First-principles data

compound	space group	case	theory	indium-115 quadrupole coupling constant eQV_zz/h [MHz]	local spin population from Voronoi analysis [electrons]
bixbyite indium oxide	Ia-3, No. 206	N interstitial defect, charge +2, spin 1/2, about C1 symmetry, nucleus: In with 5 O at 2.08 to 2.20 Å, 3.49 Å from the atom with the most spin	r²SCAN on HSE06 geometries	141	0.002